Computed values

the gas-phase protolysis Ga(CH3)2F + HF → Ga(CH3)F2 + CH4; ωB97X-D3(BJ); Ga-F distance (new bond in the first product) 1.75 Å; Ga-F Mayer bond order (new bond in the first product) 0.99; Hirshfeld charge on the Ga in the first product 0.69 e; H-C distance (new bond in the second product) 1.10 Å; H-C Mayer bond order (new bond in the second product) 1.00
post-reaction complex of the ligand exchange GaF$_3$ + SiH(CH$_3$)$_3$ → GaHF$_2$ + SiF(CH$_3$)$_3$ in the gas phase, singlet; ωB97X-D3(BJ); Ga-F distance (bond that the reaction breaks) 2.07 Å; Ga-F Mayer bond order (bond that the reaction breaks) 0.29; Si-H distance (bond that the reaction breaks) 4.45 Å; Si-H Mayer bond order (bond that the reaction breaks) 0.00; Ga-H distance (bond that the reaction forms) 1.54 Å; Ga-H Mayer bond order (bond that the reaction forms) 0.97
an intermediate of the gas-phase ligand exchange AlF3 + Ga(CH3)3 → Al(CH3)F2 + Ga(CH3)2F, singlet, with both the old and the new bonds; ωB97X-D3(BJ); Ga-F distance (bond that the reaction forms) 2.03 Å; Ga-F Mayer bond order (bond that the reaction forms) 0.35